First-principles data

Formula	Space group	Theory	Calculated minimum vertical band gap [eV]
ZrSn2O6	P-31m	HSE06	4.968